Task: estimate the DFT-r2SCAN result for Y6AlCr2N3 in C2/m (remark: not the ground state).
Answer: formation energy from the elements -0.8 eV per atom

Q: What does DFT-PBEsol give for Mo4AlSnC2 in P-6m2?
A: The formation energy from the elements is -0.1 eV per atom.

Task: estimate the vdW-DF2 result for Lu3ScS8 in P1.
Answer: formation energy from the elements -1.8 eV per atom

Task: estimate the DFT-HSE06 result for PtGe2 in Fm-3m.
Answer: formation energy from the elements -0.4 eV per atom

Q: What does DFT (LDA) give for Pd3CuGa2 in P4/mmm?
A: The formation energy from the elements is -0.5 eV per atom.

Q: What does DFT-PBEsol give for Rb2BaSrSb2 in P-4m2?
A: The formation energy from the elements is -0.7 eV per atom.

Q: What does DFT-PBEsol give for MgAu2ZnAl in P3m1?
A: The formation energy from the elements is -0.4 eV per atom.

Task: estimate the BEEF-vdW result for Ti2YS in R3m.
Answer: formation energy from the elements -0.5 eV per atom

Task: estimate the DFT-HSE06 result for CaY3 in P-6m2 (remark: doubtful: it includes the strain energy of another functional's geometry).
Answer: formation energy from the elements 0.0 eV per atom

Task: estimate the DFT (LDA) result for CsBaBr3 in I4/mcm.
Answer: formation energy from the elements -2.4 eV per atom

Task: estimate the DFT-r2SCAN result for Hf3ZrO8 in P-43m.
Answer: formation energy from the elements -3.8 eV per atom

Q: What does DFT-HSE06 give for TiNi2Al3 in P4/mmm (remark: doubtful: it includes the strain energy of another functional's geometry)?
A: The formation energy from the elements is -0.6 eV per atom.

Task: estimate the DFT-HSE06 result for Tl2MoO2S2 in C2/c.
Answer: formation energy from the elements -1.0 eV per atom

Task: estimate the HSE06+D3(BJ) result for Nb3WS8 in R3m.
Answer: formation energy from the elements -1.2 eV per atom

Task: estimate the DFT-PBEsol result for Hg2ZnSeTe2 in I-4m2.
Answer: formation energy from the elements -0.2 eV per atom

Task: estimate the PET-MAD-S 1.6 (machine-learned potential) result for Pt4SeS3 in I-42m.
Answer: formation energy from the elements -0.5 eV per atom

Q: What does DFT-r2SCAN give for Na2SnBr4 in Cmmm?
A: The formation energy from the elements is -1.5 eV per atom.

Q: What does DFT-r2SCAN give for BaS2 in Immm?
A: The formation energy from the elements is -1.7 eV per atom.

Task: estimate the rSCAN result for CsSc2F7 in Cmmm (remark: doubtful: it includes the strain energy of another functional's geometry).
Answer: formation energy from the elements -4.1 eV per atom

Q: What does DFT-HSE06 give for MgPd2Cd3 in P6/mmm?
A: The formation energy from the elements is -0.3 eV per atom.

Q: What does SevenNet-l3i5 (machine-learned potential) give for ScCoRhSi2 in I-4m2?
A: The formation energy from the elements is -0.9 eV per atom.

Q: What does RPA@r2SCAN give for BiTlSe3 in R3m?
A: The formation energy from the elements is -0.3 eV per atom.

Q: What does MS-B86bl give for CaNiSn3 in I4mm?
A: The formation energy from the elements is -0.4 eV per atom.

Q: What does SCAN+rVV10 give for Ru2GeZn in P4/mmm?
A: The formation energy from the elements is -0.1 eV per atom.

Q: What does SevenNet-l3i5 (machine-learned potential) give for CdLu2SiO6 in R-3?
A: The formation energy from the elements is -2.7 eV per atom.

Task: estimate the BEEF-vdW result for Sn4ZrS9Te in P3m1.
Answer: formation energy from the elements -0.6 eV per atom

Q: What does vdW-DF-cx give for NiPtBr6 in R-3 (remark: not the ground state; doubtful: it includes the strain energy of another functional's geometry)?
A: The formation energy from the elements is -0.5 eV per atom.

Q: What does r2SCAN+SOC give for BeHg3Te4 in I-42m?
A: The formation energy from the elements is -0.3 eV per atom.

Task: estimate the BLYP result for BaAg2SiTe3Se in Cm (remark: doubtful: it relaxed to a cell whose proportions differ from the given one's by over 8%).
Answer: formation energy from the elements -0.6 eV per atom

Task: estimate the MS-B86bl result for MgPbSSe in P4/mmm.
Answer: formation energy from the elements -0.7 eV per atom

Task: estimate the DFT-r2SCAN result for NbV2Al in I4/mmm.
Answer: formation energy from the elements -0.1 eV per atom

Task: estimate the DFT-HSE06 result for ZrPt2Se4Te2 in P-3m1 (remark: doubtful: it includes the strain energy of another functional's geometry).
Answer: formation energy from the elements -0.8 eV per atom